| compound | space group | case | functional | remark | result |
|---|---|---|---|---|---|
| Ti2Pd3 | Cmcm | - | optPBE-vdW | doubtful: it includes the strain energy of another functional's geometry | E$_f$ -0.58 eV per atom |
| tetragonal MnAg$_8$ | I4/mmm | - | r²SCAN | - | electronic DOS in a window of about ±0.4 eV centered on the Fermi energy 0.323 states/eV per atom; spin polarization P close to the Fermi level -20.60 %; largest atomic spin magnetic moment 4.276 μB |
| tetragonal Ti$_2$Ir$_2$NiCuGa$_2$ | P$\bar{4}$m2 | $\mathrm{Ir_{Cu}}$[0] defect, 32 atoms/cell | r2SCAN+SOC | - | electronic DOS in a window of about ±0.4 eV centered on the Fermi energy 0.575 states/eV per atom |
| (010)-oriented orthorhombic LaY$_2$RhPd$_2$Sn$_3$ surface | Amm2 | 12.9 Å thick film | AM05 | doubtful: it includes the strain energy of another functional's geometry | specific surface energy 1.37 J/m² |
| orthorhombic Fe$_3$B$_4$ | Immm | - | PBEsol | - | E$_f$ -0.33 eV per atom |
| Mg2Hg2Zn3S7 | Cm | - | r²SCAN | - | directionally averaged hole effective mass (harmonic mean) 0.492 mₑ |
| orthorhombic Ba$_4$BiI$_5$ | Immm | $\mathrm{V_{I}}$[0] defect (6-fold site), 30-atom simulation cell, with respect to the elemental phases | r²SCAN | - | ΔE$_f$ 3.76 eV |
| trigonal HfZrTi$_4$N$_6$ | P3m1 | $\mathrm{Hf_{Ti}}$[0] defect (site 1 of 4), 48-atom simulation cell, with respect to the elemental phases | r²SCAN | doubtful | ΔE$_f$ 0.09 eV |